Calculated properties

scandium pyrogermanate (Sc₂Ge₂O₇) [Fd-3m], Al interstitial defect (Alᵢ)
functional: r2SCAN, against HSE06's band edges
deepest defect transition level, from the nearer of the VBM and CBM: 1.42 eV